crystal; system; method; remark; atoms-in-molecules (AIM) charge on F in the ground state [e]; net Bader charge of the core-ionized fluorine atom, core-hole charge included [e]; number of electrons gained by the adsorbate on core-hole formation from Bader analysis, which overestimates the charge transfer
bare m-HfO2(-111) surface; "F atom (bonded to Si, and to Hf of the surface; F-Si 1.68 Å, F-surface Hf 2.32 Å) of intact adsorbed SiF4, surface coverage 0.76 nm⁻²"; r²SCAN on r²SCAN+rVV10 geometries; at best metastable, as a reacted form is lower; -0.84; -0.04; 0.16